DFT results

formula; symmetry; case; method; remark; result
α-quartz SiO2; P3221; interstitial Au, in its lowest form at each charge; DFT-HSE06; "a doubtful state; not checked against measurements"; "(+1/-1) charge transition level above the VBM at -1.5% hydrostatic volume change 4.698 eV; (+1/-1) charge transition level above the VBM at +1.5% hydrostatic volume change 4.611 eV; (+1/-1) charge transition level above the VBM at -2% biaxial strain in the (001) plane 4.806 eV; ε(+1/-1) − E_VBM for the lowest-energy orientation under [100] uniaxial stress at -1% strain 4.699 eV; ε(+1/-1) − E_VBM for the lowest-energy orientation under [100] uniaxial stress at +1% strain 4.601 eV"
gas-phase dissociation GaMe2(OiPr) → GaMe2 + OiPr; -; -; CCSD(T)//ωB97X-D3(BJ); not checked against measurements; dissociation energy at 0 K 4.32 eV
amorphous In-Zn oxide (In:Zn = 1:1); -; In atom (bonded to 6 O at 2.11 to 2.30 Å), defect-free, quenched sample 2; HSE06 on r2SCAN geometries; "such values missed their lab check, which had only other elements; a learned potential made the glass"; nuclear quadrupole interaction constant C_Q(¹¹⁵In) 181 MHz
reaction 3 Ir(EtCp)(cod)(g) + 5 SiH4(g) → Ir3Si5(s) + 3 cyclo[C(CHCH3)CHCHCHCH](g) + 6 C2H4(g) + 3 C2H2(g) + 5/2 H2(g) + 6 CH4(g); -; cod: 1,5-cyclooctadiene; rev-vdW-DF2; this method missed its lab check, putting depositions too far uphill; "reaction energy without zero-point or thermal corrections 0.49 eV; reaction free energy at 200 °C with each gas at 1 bar -9.71 eV; reaction free energy at 300 °C with each gas at 1 bar -11.79 eV; reaction free energy at 400 °C with each gas at 1 bar -13.86 eV"
epsilon-AuSn2; -; r2SCAN structure, axes a < b < c; LAK + Boltzmann transport with a constant relaxation time; "the same calculation in r2SCAN missed its lab check on Hall coefficients for a constant mean free path; the mean Hall coefficient's sign depends on the scattering that is assumed"; "ordinary low-field Hall coefficient RH for B ∥ a at 295 K (negative for electrons) 0.778 ×10⁻¹⁰ m³/C; ordinary RH at 295 K (H ∥ b, low-field limit, negative if electron-like) -2.77 ×10⁻¹⁰ m³/C; initial slope dρ_H/dB of the ordinary Hall resistivity at 295 K for B ∥ c (negative if electron-like) -19.2 ×10⁻¹⁰ m³/C; direction-averaged ordinary low-field Hall coefficient RH at 295 K (negative for electrons) -7.06 ×10⁻¹⁰ m³/C"
reaction Ti(cyclo[CCHCHCHCHCH])(C6H6)* → Ti(C6H6)* + cyclo[CCHCHCHCHCH]* on Al-terminated γ-TiAl(110); -; -; harmonic transition-state theory on RPBE//rev-vdW-DF2; "may include the slab's own magnetism; the program warned about an electronic state"; base-10 logarithm of the per-site reverse rate constant in s⁻¹ at 300 °C and unit coverages 7.6
layered hexagonal (held flat) ZnO with Mg on 50% of the cation sites; -; clamped to the wurtzite phase's (0001) plane at +3% biaxial strain, one quasi-random Zn24Mg24O48 cell; r2SCAN+rVV10; -; "V/N_cation 21.44 Å^3; axial ratio c/a 1.324; average in-plane stress (positive = tensile, negative = compressive) -9.9 GPa"
hydroxylated monoclinic ZrO2(-111), with 4.5 bridging OH per nm², carrying the product of O-H* + Ru(tmm)(CO)3 → O-Ru(CO)3(tmm·H)*; -; reaction Ru(CO)3(tmm·H)* + H2 → RuH(CO)3(tmm·H)* + H* (with that H on an atom that held the fragment), 1.33 nm² cell; rev-vdW-DF2//r2SCAN+rVV10; "not checked against measurements; the reference surface relaxed to a lower form; the surface rearranged as it relaxed"; "energy of the transition state with respect to the separated reactants 1.13 eV; reaction energy with the products still adsorbed, referenced to the separated reactants -0.34 eV"